Computed values

Nd4Zn12PbSnGe4 (space group Pmm2) by DFT (PBEsol) => average linear CTE at room temperature from full quasi-harmonic PBEsol calculations 21.0 ×10⁻⁶ K⁻¹, PBEsol share of the thermal expansion from γ > 0 modes offset by γ < 0 modes at room temperature 0.00 %
Y2Mo2O7 (space group I41/a) by r2SCAN+U => crystallographic density D_x 5.86 g cm⁻³, energy above the convex hull of competing phases -27 meV atom⁻¹